Calculated properties

1. cubic O3Sc2, platinum substitutional on scandium, substitutional on Wyckoff letter d (multiplicity 24), surrounded by 6 oxygen atoms averaging 2.12 Å away: HSE06 (remark: spin-orbit coupling matters here, and is left out; less sure for a partly filled d or f shell; the host's gap may be too narrow) transition level above valence band (+2/+1) 0.81 eV, transition level below conduction band (+2/+1) 4.90 eV, transition level above valence band (-1/-3) 4.25 eV, transition level below conduction band (-1/-3) 1.46 eV